Task: estimate the rev-vdW-DF2 result for solid Mn(C5H5)(C3F4)(CO)2 (C3F4 has SMILES FC(F)=C=C(F)F) (molecular crystal, space group P-1, 2 formula units per primitive cell).
Answer: mean Mn-C bond length 2.036 Å, shortest intermolecular F-H contact 2.41 Å, shortest intermolecular O-H contact 2.45 Å, shortest intermolecular O-C contact 3.14 Å and shortest intermolecular Mn-F contact 4.17 Å